DFT results

Formula; Symmetry; Functional; Remark; Magnetization M [μB per atom]
Ag6(PF6)F6; No. 148; DFT (r2SCAN); the magnetic order is undecided; 0.05
Mg2ScSbO6; R3; DFT (r2SCAN); -; 0.00
CaTi3O7; No. 62; r2SCAN+rVV10; -; 0.00
LaNi2Al3; No. 191; DFT (r2SCAN); -; 0.00
Au2Al3; No. 164; DFT (r2SCAN); -; 0.00
Sr2Ir3Ga9; No. 15; DFT (r2SCAN); -; 0.00
LaPd6Cu6; No. 71; DFT (r2SCAN); -; 0.00
Ag3TeSe; No. 155; DFT (r2SCAN); -; 0.00
BaDy2NiO5; No. 71; r2SCAN+U; 4f moments left out; 0.00
Sc3As2S; No. 12; r2SCAN+rVV10; -; 0.00
pyrochlore samarium stannate; -; DFT (r2SCAN); 4f moments left out; 0.00
Mn2Fe3Al4; No. 139; DFT (r2SCAN); -; 0.00
CaSe3O8; C2/c; hybrid DFT (HSE06); -; 0.00
Mn2Pd5Zn; No. 55; DFT (r2SCAN); -; 1.12
Li2GeS3; Cmc21; DFT (r2SCAN); -; 0.00
TbRhIn; No. 189; DFT (r2SCAN); 4f moments left out; 0.00